tetragonal Y2Co14B (No. 136) was studied in r2SCAN meta-GGA, where its energy of formation equals -0.12 eV/atom. orthorhombic anhydrous sodium sulfate (No. 70) was studied in r2SCAN meta-GGA, where its computed least direct gap equals 6.01 eV. Within r2SCAN meta-GGA, orthorhombic Ni3SbAs (No. 38) is found to have a net moment of 0.00 μB/atom. triclinic PdAl3F12 (No. 2) was studied in r2SCAN meta-GGA (remark: the magnetic order is undecided), where its largest atomic moment equals 0.65 μB, its magnetisation equals 0.07 T and its lead of parallel spins over the best other order equals 0.0 meV per magnetic atom.